## ordered Cd0.5Zn0.5S0.25Te0.75 (space group Pm)
PBEsol results
wavenumber of the lowest-lying optical phonon at the Brillouin zone centre (negative if imaginary): 21.67 cm-1

## AlZn3 (space group I4/mmm)
HSEsol results
wavenumber of the lowest-lying optical phonon at the Brillouin zone centre (negative if imaginary): 115.5 cm-1

## Rb3AuI2 (space group Immm)
HSE03 results
wavenumber of the lowest-lying optical phonon at the Brillouin zone centre (negative if imaginary): 32.21 cm-1

## AsLa2O2SbZn2 (space group P4mm), ε_biax = +2.4% in the (001) plane
PBEsol results
wavenumber of the lowest-lying optical phonon at the Brillouin zone centre (negative if imaginary): 48.48 cm-1

## NaAlSe2 (space group C2/c), +0.8% biaxial strain in the (001) plane
PET-OMat-S+D3(BJ) (machine-learned potential) results
remark: doubtful: it relaxed to a cell whose proportions differ from the given one's by over 8%
wavenumber of the lowest-lying optical phonon at the Brillouin zone centre (negative if imaginary): 87.35 cm-1

## TaW2 (space group Cmmm)
PET-OMat-S (machine-learned potential) results
wavenumber of the lowest-lying optical phonon at the Brillouin zone centre (negative if imaginary): 116.2 cm-1

## Cs2F5Zn (space group P4/mmm)
PBEsol results
wavenumber of the lowest-lying optical phonon at the Brillouin zone centre (negative if imaginary): 53.48 cm-1

## YRuIrGa2 (space group I-4m2)
HSE06 results
wavenumber of the lowest-lying optical phonon at the Brillouin zone centre (negative if imaginary): 63.66 cm-1

## FePt2Ni (space group P4/mmm), +0.5% biaxial strain in the (001) plane
PET-OMat-S (machine-learned potential) results
wavenumber of the lowest-lying optical phonon at the Brillouin zone centre (negative if imaginary): 97.62 cm-1

## AuGeRh2 (space group P4/mmm), in the unit cell of Rh2CuGe
HSE06 results
wavenumber of the lowest-lying optical phonon at the Brillouin zone centre (negative if imaginary): 50.38 cm-1

## In2Rh2Sn (space group P-3m1), (0001)-plane biaxial strain: +3%, cell clamped out of plane
PBEsol results
wavenumber of the lowest-lying optical phonon at the Brillouin zone centre (negative if imaginary): 88.91 cm-1

## CuNiTaW (space group Pmmm)
HSE12 results
wavenumber of the lowest-lying optical phonon at the Brillouin zone centre (negative if imaginary): 72.62 cm-1